Q: What does r2SCAN give for an O atom (bonded to 1 In, 1 Ga and 2 Zn; to 1 In, 1 Ga and 1 Zn without the defect; 2.58 Å from the defect) at an O vacancy (charge 0; the missing O was bonded to 1 In, 1 Ga and 1 Zn; nearest metals Ga at 1.6 Å, In at 1.8 Å, Zn at 1.9 Å, Zn at 3.1 Å and Zn at 3.1 Å) in amorphous InGaZnO4 of low density (5.53 g/cm³) (remark: not checked against measurements; a learned potential made the glass; includes a lasting rearrangement of the glass; with the core hole its sign may differ)?
A: The O 1s binding energy shift without final-state effects, relative to the O average in the defect-free film is 0.02 eV and the initial-state ΔBE(O 1s) vs. the same atom without the defect is 0.15 eV.